First-principles data

We ran HSE06 on r2SCAN geometries on a Ga atom (bonded to 5 O; 3.36 Å from the defect) at interstitial H (charge -1; as H on metal; nearest metals In at 1.8 Å, In at 1.9 Å, Ga at 2.9 Å, Ga at 3.0 Å and Ga at 3.1 Å) in amorphous In-Ga-Zn oxide (In:Ga:Zn = 3:2:1) (remark: such values missed their lab check; a learned potential made the glass; usually not the lowest form at this charge; includes a lasting rearrangement of the glass) and found that its ⁷¹Ga quadrupolar coupling constant C_Q is 5.1 MHz.
When a Ga atom (bonded to 4 O at 1.83 to 1.93 Å) in amorphous-phase Ga2O3 (melt-quench model no. 6, without defects) is calculated with HSE06 on r2SCAN geometries (remark: such values missed their lab check; a learned potential made the glass), the ⁷¹Ga quadrupolar coupling constant C_Q is 17.4 MHz.
We ran LAK on r2SCAN geometries on a Ga atom (bonded to 4 O; 3.95 Å from the defect) at an O vacancy holding one H (charge +1; as H on metal; the missing O was bonded to 3 Ga; nearest metals Ga at 1.6 Å, Ga at 1.9 Å, Ga at 2.3 Å, Ga at 3.2 Å and Ga at 3.6 Å) in amorphous Ga-Zn oxide (Ga:Zn = 5:1) (remark: such values missed their lab check; a learned potential made the glass; includes a lasting rearrangement of the glass) and found that its ⁷¹Ga quadrupolar coupling constant C_Q is -13.5 MHz.
When a Ga atom (bonded to 4 O; 3.54 Å from the defect) at interstitial H (charge +1; as a hydroxyl; nearest metals Ga at 2.4 Å, Zn at 2.6 Å, Ga at 2.7 Å, Zn at 2.9 Å and Ga at 3.1 Å) in amorphous Ga-Zn-O with Ga:Zn = 1:1 is calculated with DFT (r2SCAN) (remark: such values missed their lab check; a learned potential made the glass), the ⁷¹Ga quadrupolar coupling constant C_Q is 23.7 MHz and the EFG tensor asymmetry is 0.53.
When a Ga atom (bonded to 5 O; 3.09 Å from the defect) at an O vacancy with two H 4.0 and 5.8 Å away (charge +2; as one H on metal and a hydroxyl; the missing O was bonded to 3 Ga; the metals nearest to the vacant site are Ga at 2.1 Å, Ga at 2.2 Å, Ga at 2.6 Å, Ga at 2.8 Å and Ga at 3.0 Å) in amorphous In-Ga oxide (In:Ga = 1:5) is calculated with LAK on r2SCAN geometries (remark: such values missed their lab check; a learned potential made the glass; includes a lasting rearrangement of the glass), the ⁷¹Ga quadrupolar coupling constant C_Q is 10.3 MHz.
When a Ga atom (bonded to 4 O; 3.88 Å from the defect) at an O vacancy with one H 4.1 Å away (charge +1; as H on metal; the missing O was bonded to 2 Ga and 1 Zn; the metals nearest to the vacant site are Zn at 2.0 Å, Ga at 2.5 Å, Ga at 3.3 Å, In at 3.6 Å and In at 3.7 Å) in low-density amorphous InGaZnO4 (4.75 g/cm³) is calculated with DFT (r2SCAN) (remark: such values missed their lab check; a learned potential made the glass; includes a lasting rearrangement of the glass; the sign means little, as η is near 1), the ⁷¹Ga quadrupolar coupling constant C_Q is 21.2 MHz and the EFG tensor asymmetry is 0.98.
When a Ga atom (bonded to 4 O at 1.78 to 1.90 Å) in amorphous In-Ga-Zn-O (In:Ga:Zn = 1:2:1) (melt-quench model no. 7, without defects) is calculated with HSE06 on r2SCAN geometries (remark: such values missed their lab check; a learned potential made the glass), the ⁷¹Ga quadrupolar coupling constant C_Q is 23.7 MHz.
We ran LAK on r2SCAN geometries on a Ga atom (bonded to 4 O; 3.82 Å from the defect) at an O vacancy holding one H (charge +1; as H on metal; the missing O was bonded to 1 In and 2 Ga; nearest metals Ga at 1.8 Å, In at 1.9 Å, Ga at 2.8 Å, Ga at 3.3 Å and Ga at 3.4 Å) in amorphous In-Ga-Zn-O (In:Ga:Zn = 2:3:1) (remark: such values missed their lab check; a learned potential made the glass) and found that its ⁷¹Ga quadrupolar coupling constant C_Q is 27.0 MHz.